First-principles data

r²SCAN+rVV10 run on I-42d CuGaS2 (103) covered by Ibam SiS2 (100) finished: work of separation W_sep = 0.230 J/m^2, shortest interatomic distance across the interface = 2.33 Å, interface dipole = -0.913 eV